Simulation summary

Crystal, Space group, Functional, (1/ρ)(dρ/dT) of the phonon-limited resistivity at 300 K in r2SCAN with any SOC correction [% per K]
Ta2NbC3, Immm, "Ziman's formula (on r2SCAN's electron-phonon coupling, with PBEsol's spin-orbit correction)", 0.392
TaMoB2, Amm2, "Ziman's formula (on r2SCAN's electron-phonon coupling, with PBEsol's spin-orbit correction)", 0.430
Ta4W3Ru, Pmmm, "Ziman's formula (on r2SCAN's electron-phonon coupling, with PBEsol's spin-orbit correction)", 0.365
Li2Pd3Au7, Fmmm, "Ziman's formula (on r2SCAN's electron-phonon coupling, with PBEsol's spin-orbit correction)", 0.350